Calculated properties

r²SCAN predicts that BaCaZn (I4mm) has a real part of the dielectric function at 633 nm of -8.0 and an imaginary part of the relative permittivity at 633 nm of 13.

r²SCAN predicts that Y$_{2}$RuSn$_{2}$ (C2/m) has a real part of the dielectric function at 633 nm of 1.9 and an imaginary part of the relative permittivity at 633 nm of 17.

r²SCAN gives Ba$_{4}$AuZn$_{3}$ (Pmm2) a real part of the dielectric function at 633 nm of -8.3 and an imaginary part of the relative permittivity at 633 nm of 13.

r²SCAN gives HfPt$_{3}$Zn$_{2}$ (P$\bar{3}$m1) a real part of the dielectric function at 633 nm of -7.2 and an imaginary part of the relative permittivity at 633 nm of 11.

r²SCAN predicts that Sr$_{3}$Ir$_{4}$Al$_{4}$ (I$\bar{4}$3m) has a real part of the dielectric function at 633 nm of -4.3 and an imaginary part of the relative permittivity at 633 nm of 8.5.

r²SCAN gives Cr2ZnC (P63/mmc) a real part of the dielectric function at 633 nm of 8.6 and an imaginary part of the relative permittivity at 633 nm of 25.

r²SCAN predicts that Ni$_{6}$AsTe$_{2}$ (I4mm) has a real part of the dielectric function at 633 nm of -4.1 and an imaginary part of the relative permittivity at 633 nm of 13.

r²SCAN predicts that Ta3NbW (C2/m) has a real part of the dielectric function at 633 nm of -0.12 and an imaginary part of the relative permittivity at 633 nm of 15.

r²SCAN gives InZr$_{4}$N$_{3}$ (P6$_{3}$/mmc) a real part of the dielectric function at 633 nm of -4.3 and an imaginary part of the relative permittivity at 633 nm of 25.

r²SCAN predicts that Ti$_{3}$VGa$_{2}$C$_{2}$ (P3m1) has a real part of the dielectric function at 633 nm of 6.9 and an imaginary part of the relative permittivity at 633 nm of 20.

r²SCAN gives DyNiZn (P$\bar{6}$2m) a real part of the dielectric function at 633 nm of -4.2 and an imaginary part of the relative permittivity at 633 nm of 18.

r²SCAN predicts that Sc$_{3}$Au$_{2}$Zn (P$\bar{3}$m1) has a real part of the dielectric function at 633 nm of -0.62 and an imaginary part of the relative permittivity at 633 nm of 9.9.

r²SCAN gives WMnCo$_{2}$ (P4/mmm) a real part of the dielectric function at 633 nm of 15 and an imaginary part of the relative permittivity at 633 nm of 22.

r²SCAN predicts that Ho$_{2}$Ni$_{12}$P$_{7}$ (P$\bar{6}$) has a real part of the dielectric function at 633 nm of -0.08 and an imaginary part of the relative permittivity at 633 nm of 14.

r²SCAN predicts that CaLa$_{2}$Zn$_{2}$ (Cmcm) has a real part of the dielectric function at 633 nm of -9.4 and an imaginary part of the relative permittivity at 633 nm of 19.

r²SCAN predicts that Y$_{3}$MgNi$_{2}$ (P4/mmm) has a real part of the dielectric function at 633 nm of -1.1 and an imaginary part of the relative permittivity at 633 nm of 12.

r²SCAN gives YbCu$_{4}$Ag (F$\bar{4}$3m) a real part of the dielectric function at 633 nm of -6.3 and an imaginary part of the relative permittivity at 633 nm of 12.

r²SCAN gives ZrNb$_{2}$Al (P4/mmm) a real part of the dielectric function at 633 nm of -0.02 and an imaginary part of the relative permittivity at 633 nm of 29.

r²SCAN predicts that La$_{2}$NiRh$_{3}$ (R$\bar{3}$m) has a real part of the dielectric function at 633 nm of -5.6 and an imaginary part of the relative permittivity at 633 nm of 25.

r²SCAN gives Mg$_{8}$Au$_{2}$In (C2/m) a real part of the dielectric function at 633 nm of -24 and an imaginary part of the relative permittivity at 633 nm of 17.

r²SCAN gives Nb3AlC (Cmcm) a real part of the dielectric function at 633 nm of 4.1 and an imaginary part of the relative permittivity at 633 nm of 22.

r²SCAN predicts that Sr$_{2}$RhSi$_{3}$ (Fmmm) has a real part of the dielectric function at 633 nm of -1.3 and an imaginary part of the relative permittivity at 633 nm of 8.0.

r²SCAN predicts that Ni$_{7}$Ge$_{4}$ (Imm2) has a real part of the dielectric function at 633 nm of -3.5 and an imaginary part of the relative permittivity at 633 nm of 14.

r²SCAN gives La$_{3}$Pd$_{2}$Ge$_{3}$ (Cmcm) a real part of the dielectric function at 633 nm of 4.3 and an imaginary part of the relative permittivity at 633 nm of 15.

r²SCAN gives La3Pt2Ag2Ge4 (Immm) a real part of the dielectric function at 633 nm of 2.2 and an imaginary part of the relative permittivity at 633 nm of 13.

r²SCAN gives NbNi$_{4}$Al$_{5}$ (P4/mmm) a real part of the dielectric function at 633 nm of -3.5 and an imaginary part of the relative permittivity at 633 nm of 16.

r²SCAN predicts that YCu$_{4}$ (I4/mmm) has a real part of the dielectric function at 633 nm of -9.3 and an imaginary part of the relative permittivity at 633 nm of 8.3.

r²SCAN gives Au1 N1 Ni4 (C2/c) a real part of the dielectric function at 633 nm of -3.0 and an imaginary part of the relative permittivity at 633 nm of 19.

r2SCAN+rVV10 predicts that Cu$_{2}$GaSnTe$_{4}$ (I$\bar{4}$2m) has a real part of the dielectric function at 633 nm of 11 and an imaginary part of the relative permittivity at 633 nm of 8.0.

r²SCAN predicts that BaCu$_{2}$Sb$_{2}$ (I4/mmm) has a real part of the dielectric function at 633 nm of 8.4 and an imaginary part of the relative permittivity at 633 nm of 17.

r²SCAN gives LiMgPb2 (P4/mmm) a real part of the dielectric function at 633 nm of -21 and an imaginary part of the relative permittivity at 633 nm of 3.2.

r2SCAN+rVV10 gives Ca2Sc2Sb2P (I4/mmm) a real part of the dielectric function at 633 nm of 11 and an imaginary part of the relative permittivity at 633 nm of 9.2.